{"compound": "AgCuMg2", "space_group": "No. 123", "method": "DFT (PBE)", "enthalpy of formation [eV/atom]": -0.17}